crystal & space group & functional & crystal density [g cm⁻³] & formation energy with respect to competing phases [meV atom⁻¹] & E$_{coh}$ per atom [eV per atom] \\
\hline
GaAl(PO4)2 & C2 & r2SCAN & 2.78 & 8 & 5.57 \\